According to RPBE on r²SCAN+rVV10 geometries, an MFM capacitor at 0 V (ferroelectric: tetragonal P4mm BaTiO3 (001), both electrodes: Pd (001)) (16 cation planes thick, ending in TiO2 below and BaO above, fcc Pd strained to fit the film, abrupt single-domain model, polarized toward the top interface) (remark: the same calculation in HSE06 missed its lab check) has a Φn (P pointing away from the interface) of 0.47 eV, an electron barrier height for polarization directed toward the interface of 0.63 eV, a hole injection barrier at the electrode from which the polarization points away of 1.44 eV and a Φp (P pointing toward the interface) of 1.28 eV.

At the HSE06 on r²SCAN geometries level, a Zn atom (bonded to 3 O; to 4 O without the defect; 1.77 Å from the defect) at an O vacancy holding one H (charge -1; as H on metal; the missing O was bonded to 1 In, 1 Ga and 1 Zn; nearest metals In at 1.7 Å, Zn at 1.8 Å, Ga at 2.3 Å, In at 3.7 Å and In at 4.2 Å) in low-density a-InGaZnO4 (ρ = 4.75 g/cm³) (remark: such values missed their lab check; a learned potential made the glass; metals trap two of the electrons, and in HSE06 such forms are almost never as stable as charge +1) shows a ⁶⁷Zn NMR quadrupolar coupling parameter C_Q of -12.0 MHz.

At the RPBE + Boltzmann transport level, CdCu2 Laves phase (P6_3/mmc) (remark: the same calculation in r2SCAN missed its lab check) shows an a-axis electron mean free path at 295 K, ρλ/ρph of 13.6 nm, a phonon-limited electron mean free path at 295 K along the c axis, calculated as ρλ divided by the phonon-limited resistivity of 13.0 nm, a current-weighted average electronic mean free path in the a direction at 295 K of 15.1 nm and a current-weighted electron mean free path along the c axis at 295 K of 13.8 nm.

According to scalar-relativistic PBE0, an isolated pair of neutral Sr and Lu atoms (lowest electronic state found, head-on collision, by centre-of-mass energy) (remark: not checked against measurements) has a minimum approach distance at an energy of 1000 eV of 0.687 Å and a minimum approach distance at an energy of 3000 eV of 0.508 Å.

At the harmonic transition-state theory on r²SCAN+rVV10//rev-vdW-DF2 level, the elementary step CH3CO* + * → CH3* + CO* on W(110) (remark: the same calculation in rev-vdW-DF2 missed its lab check on barriers) shows a log10 kf(200 °C) in s⁻¹ of -2.1, a log10 kf(300 °C) in s⁻¹ of 0.6, a log10 kf(400 °C) in s⁻¹ of 2.5 and a log10 of the reverse rate coefficient in s⁻¹ per surface site at 300 °C, for unit coverages of the reacting species of -1.4.

According to r2SCAN, an O atom (bonded to 3 In and 1 Zn; 3.39 Å from the defect) at an O vacancy (charge 0; the missing O was bonded to 1 In, 1 Ga and 2 Zn; nearest metals Ga at 1.7 Å, Zn at 1.8 Å, Zn at 1.9 Å, In at 2.6 Å and Ga at 3.3 Å) in amorphous In-Ga-Zn oxide (In:Ga:Zn = 3:1:2) (remark: such values missed their lab check; a learned potential made the glass) has a nuclear quadrupole coupling constant C_Q of ¹⁷O of -2.46 MHz and an electric field gradient asymmetry parameter of 0.88.

According to scalar-relativistic PBE0, an isolated neutral He–Cu atom pair (lowest electronic state found, relative to the separate atoms) (remark: not checked against measurements) has a V(r = 1.2 Å) of 3.240 eV, a V(r = 1.3 Å) of 2.080 eV, a V(r = 1.4 Å) of 1.403 eV, a V(r = 1.5 Å) of 1.000 eV, a V(r = 1.6 Å) of 0.749 eV and a V(r = 1.8 Å) of 0.463 eV.

According to HSE06 on r²SCAN geometries, an O atom (bonded to 2 In and 1 Zn; 2.95 Å from the defect) at an O vacancy holding one H (charge +1; as H on metal; the missing O was bonded to 3 In and 1 Zn; nearest metals In at 1.9 Å, In at 2.2 Å, In at 2.3 Å, Ga at 3.5 Å and Zn at 3.5 Å) in amorphous oxide with a metal composition of In:Ga:Zn = 2:1:1 (remark: such values missed their lab check; a learned potential made the glass; includes a lasting rearrangement of the glass) has a nuclear quadrupole coupling constant C_Q of ¹⁷O of 3.10 MHz.

According to r²SCAN+rVV10, a 6-atom Mo cluster on bare β-Si3N4(0001) (lowest flat-lying form) (remark: the surface is metastable, as it has a lower form; the flat form isn't level) has a smallest Mo-Mo separation within the cluster of 2.17 Å, a shortest adsorbate–N(surface) distance of 1.99 Å, a cluster charge by Bader (QTAIM) partitioning of 3.87 e, a ms of the cluster (Hirshfeld, net) of 4.1 Bohr magnetons and an energy to detach the cluster from the support with its shape held frozen (positive if bound) of 20.91 eV.

At the PBEsol (partly with r²SCAN force constants) + T-matrix and Boltzmann transport level, a H interstitial defect (H_i) in c-boron nitride (charge +1, no free-carrier scattering, 1e20 defects/cm³) (remark: the same calculation in r2SCAN missed its lab check on dopants that give free carriers; the defect's scattering is probably a little low; from a small supercell, whose images affect the defect strongly; rough, as an atom is too loosely held to be harmonic) shows a lattice thermal conductivity at 300 K with a boundary scattering length of 20 nm of 62.8 W m-1 K-1, a lattice thermal conductivity at 300 K with a boundary scattering length of 100 nm of 169 W m-1 K-1 and a lattice thermal conductivity at 300 K with a boundary scattering length of 1000 nm of 311 W m-1 K-1.

According to r²SCAN-D4//ωB97X-D3(BJ), the gas-phase dissociation HfF(NH2) → HfF + NH2 (remark: not checked against measurements; the spin-orbit correction may lower a closed shell slightly too much) has a bond dissociation energy (BDE) at 0 K of 4.38 eV.

At the transition-state theory on r²SCAN+rVV10 level, the reaction MoCl5 → MoCl4* + Cl* at a full inhibitor layer of butanethiol (bound by BuSH → C4H9S* + ½ H2; 5.9 per nm²) on bare Mo(110) surface (1.54 nm² cell, gas at 10 Pa) (remark: not checked against measurements; each molecule is taken to wait as the bound ion; from a constrained structure, not a true saddle; the adsorbed precursor is ionized, so this holds only at about one per cell; the inhibitors move aside, over an unknown barrier; the top may be a constrained point on the way into the layer; with estimated vibrations) shows an Arrhenius activation energy of the reaction from the adsorbed state at 400 °C of 1.67 eV, a log10 of the prefactor of the reaction from the adsorbed state in s⁻¹ at 400 °C of 12.4, a log10 of the rate constant from the adsorbed state in s⁻¹ at 400 °C of -0.1 and a log10 of the forward turnover frequency in s⁻¹ at 400 °C, neglecting the reverse reaction of -1.0.

At the HSE06 level, Pd2MgCa2 (Immm) (remark: not checked against measurements) shows an AFS (sum of spin-up and spin-down) of 21.4 Å⁻², an average Fermi velocity of 9.02 ×10⁵ m/s and a density of states at the Fermi level of 0.352 states/(eV atom).

At the r²SCAN+rVV10 level, the removal of one surface atom as CuH(g) on copper (110) surface, bare before adsorption, with 8.4 × 10¹⁴ H atoms/cm² adsorbed (0.72 nm² cell) (remark: not checked against measurements; an upper bound) shows a ΔE_removal at the most favorable site found, with any ligands drawn from the surface of 3.99 eV.

According to ωB97M-V/SMD//B3LYP-D4, the Si-N hydrolysis reaction, assisted by H2PO4⁻, in aqueous etching of silicon nitride (modeled as a Si(NH2)3-NHSiH3 cluster) (3 further explicit waters, etchant at 1 mol/L, an alternative to the lowest path found, associative path) (remark: this method missed its lab check; ωB97M-V's Si-N barriers are far below those from measured etch rates) has an activation free energy at 25 °C (largest rise from the reactants or any earlier minimum) of 47.1 kJ/mol.

According to r²SCAN-D4//ωB97X-D3(BJ), the gas-phase ion-pair formation e⁻ + GaH3(py) → GaH3⁻ + pyridine⁺ + e⁻ (py: pyridine) (remark: not checked against measurements) has a thermodynamic threshold energy at 0 K of 9.38 eV.

At the r²SCAN on HSE06 geometries level, a substitutional Cu atom (Cu_Si) in elemental silicon (charge +1, spin 1, about C3v symmetry, nucleus: Si with 3 Si at 2.34 to 2.38 Å and 1 Cu at 2.35 Å, 2.35 Å from the atom with the most spin, mean of 3 alike) (remark: the ground state is unsure; the isotropic part lacks core polarization) shows a Fermi-contact hyperfine coupling a for silicon-29 of -47.3 MHz and an A_dip(²⁹Si) (A∥ = A_iso + 2A_dip) of -13.6 MHz.

At the ωB97X-D3(BJ) level, gaseous CuCp2⁻ (singlet, rearranged, anion of: bis(cyclopentadienyl)copper) shows a zero-point vibrational energy (ZPVE) of 4.455 eV.

According to r²SCAN+rVV10, a 5-atom Cu cluster on α-cristobalite SiO2(101) with 4.9 NH2 per nm² (lowest form found, unreacted with the surface) (remark: this method missed its lab check; may include a change of the surface itself; the surface is metastable, as it has a lower form) has an average adatom–adatom binding energy per atom of the cluster, isolated-adatom reference (positive = attractive) of 1.34 eV, a reaction energy for cluster(N) → cluster(N−1) + isolated adatom, all adsorbed of 1.60 eV, an excess energy per atom relative to the bulk metal of 1.73 eV, an Eb = (E_slab + n E_atom − E_cluster/slab)/n of 2.40 eV and a fragmentation energy into adsorbed clusters of 3 and 2 atoms of 1.46 eV.

At the RPBE//PBE0-D3(BJ) level, the gas-phase reaction Al(C2H5)2(EtCp) → Al(C2H5)2 + EtCp (remark: not checked against measurements) shows a ΔH_rxn at 298 K of 248.6 kJ/mol.

At the LAK on r²SCAN geometries level, a Ga atom (bonded to 5 O; 2.69 Å from the defect) at an O vacancy holding one H (charge -1; as H on metal; the missing O was bonded to 3 In and 1 Ga; nearest metals Ga at 1.3 Å, In at 1.7 Å, In at 2.6 Å, In at 2.6 Å and In at 3.7 Å) in amorphous In-Ga-O with In:Ga = 3:1 (remark: such values missed their lab check; a learned potential made the glass; metals trap two of the electrons, and in HSE06 such forms are almost never as stable as charge +1; the sign means little, as η is near 1) shows a ⁷¹Ga quadrupolar coupling constant C_Q of 15.7 MHz.

At the PBEsol level, a 5-atom Sb cluster on monolayer MoS2 (unreacted with the surface) (remark: the same calculation in r2SCAN+rVV10 missed its lab check) shows an energy of the heaped or upright form less the flat-lying form of -1.01 eV.

According to RPBE//rev-vdW-DF2, the reaction Ti(CH3)Cl3(g) + 5/2 [AlI3]2(g) + 13/2 H2(g) → Al3Ti(s) + AlCl3(g) + Al(CH3)I2(g) + 13 HI(g) (remark: this method missed its lab check, putting depositions too far uphill) has a ΔE_elec of reaction of 12.11 eV, a free energy change of the reaction at 200 °C, 1 bar of each gas of 8.06 eV, a free energy change of the reaction at 300 °C, 1 bar of each gas of 7.31 eV and a free energy change of the reaction at 400 °C, 1 bar of each gas of 6.59 eV.

According to optB88-vdW//rev-vdW-DF2, SiHN(CH3)2* → SiN(CH3)2* + H* on the Si-terminated tetragonal MoSi2(112) surface (remark: the same calculation in rev-vdW-DF2 missed its lab check; the surface itself rearranges; a lower path, on which other bonds change too, may exist; the barrier may be too low, as DFT didn't follow the whole path) has an energy barrier for the surface reaction from the adsorbed initial state of 0.83 eV.

At the HSE06 ΔSCF level, a Si atom (bonded to 4 O at 1.58 to 1.81 Å; 2.2 Å from the defect's centre; 4.0 Å into the amorphous SiO2 from the interface) at an O vacancy (charge +2; 3.5 Å into the amorphous SiO2 from the interface) in a stack of monoclinic HfO2(001) on amorphous SiO2 (remark: atoms' shifts narrowly missed their lab check; one small model of the interface; includes a wider rearrangement of the stack; atoms move off their sites; the frozen core made Si's shifts 12% too large in test molecules; not converged with the cell's size) shows a defect-induced shift in the Si 2p binding energy of the same atom of 2.06 eV.

At the RPBE//r²SCAN+rVV10 level, the reaction H* + H* → H2(g) (recombinative desorption; both atoms leave one Ge atom) with both atoms from the first of two neighbouring top atoms that aren't dimerised (GeH-H and GeH-H) on H-covered Si(001)-2×1, with its top layer of Ge (2.36 nm² cell) (remark: not checked against measurements) shows an energy change of reaction, final state = separated products of 0.47 eV and a surface reaction energy excluding product desorption of 0.95 eV.

According to r2SCAN, interstitial H in amorphous In-Ga-Zn oxide (In:Ga:Zn = 2:1:3) (mean over O sites bonded to 2 In + 2 Zn) (remark: a learned potential made the glass; not checked against measurements) has an energy offset from the mean O site, q = +1 of -0.04 eV.

According to r²SCAN-D4//ωB97X-D3(BJ), the gas-phase dissociation PhCHO → Ph + HCO (parent molecule: benzaldehyde) (remark: not checked against measurements) has a bond dissociation energy (BDE) at 0 K of 3.99 eV.

According to LAK, Na3B20 (Cmmm) (r2SCAN structure, axes c < a < b) has an average Fermi velocity of 6.88 ×10⁵ m/s.

According to HSE06 on r²SCAN geometries, an O atom (neighbours Ga at 1.84 Å (which has 4 O), Ga at 1.89 Å (3 O), Ga at 2.13 Å (4 O); 2.36 Å from the defect) at an O vacancy holding one H (charge 0; as H on metal; the missing O was bonded to 3 Ga; nearest metals Ga at 1.6 Å, Ga at 1.9 Å, Ga at 2.3 Å, Ga at 3.4 Å and Ga at 3.6 Å) in amorphous In-Ga-O with In:Ga = 1:5 (remark: a learned potential made the glass; this form is never the stable one in HSE06) has a l = 0 component of the spin population in the atom's PAW augmentation sphere of 0.005 electrons and an atomic p spin population (PAW sphere) of 0.055 electrons.

According to CCSD(T)//PBE0-D3(BJ), the gas-phase reaction BMe3 + NH3 → BMe2(NH2) + CH4 (remark: not checked against measurements; the barrier from the reactants' complex may be much higher) has a one-step activation enthalpy at 298 K relative to the separated reactants of 97.0 kJ/mol.

According to PBEsol, the amorphous phase of TiC (melt-quenched) (remark: some light atoms bonded to each other; not fully relaxed; a learned potential made the glass) has a closest C···C contact of 1.38 Å, a shortest C–Ti nearest-neighbor distance of 1.94 Å and a closest Ti···Ti contact of 2.50 Å.